Calculated properties

Within PBEsol+DMFT at 600 K, paramagnetic, Fe3O4 (Cmcm) (remark: probably too wide) is found to have a paramagnetic DFT+DMFT gap of 3.87 eV.